Calculated properties

According to PBE, AgBi3Te2S3 [P3m1] has a density of 6.98 g/cm³, a cohesive energy of 2.92 eV/atom and a states at Fermi level of 0.04 per eV per atom. According to r2SCAN, LaCoSi3 [I4mm] has a density of 5.60 g/cm³, an energy above competing phases of -5 meV/atom, a cohesive energy of 5.15 eV/atom and a states at Fermi level of 0.37 per eV per atom. According to r2SCAN, gadolinium manganese ruthenium hydride (GdMnRuH6) [F-43m] has a density of 6.50 g/cm³, an energy above competing phases of -5 meV/atom, a cohesive energy of 3.43 eV/atom and a states at Fermi level of 0.23 per eV per atom. According to r2SCAN+rVV10, lithium manganese sulfide (LiMnS2) [I-42d] has a density of 2.78 g/cm³, a cohesive energy of 3.83 eV/atom and a states at Fermi level of 0.342 per eV per atom. At the PBE level, Ta6SnSb [Pm-3] shows a density of 14.72 g/cm³, a cohesive energy of 6.90 eV/atom and a states at Fermi level of 0.83 per eV per atom. According to r2SCAN, Sn [Pmma] has a density of 5.26 g/cm³, a cohesive energy of 3.18 eV/atom and a states at Fermi level of 0.017 per eV per atom. As measured, Sn (I41/amd) has a cohesive energy of 301.2 kJ/mol (enthalpy of atomisation). As measured, Sn (white, tetragonal, I41/amd) has a density of 7.31 g/cm³ (298 K). According to PBE, potassium copper zinc selenide (KCuZnSe2) [I-4m2] has a density of 4.68 g/cm³, an energy above competing phases of 19 meV/atom and a cohesive energy of 2.85 eV/atom. According to r2SCAN, AlSi2P5 [P21] has a density of 2.92 g/cm³, an energy above competing phases of 38 meV/atom and a cohesive energy of 4.00 eV/atom.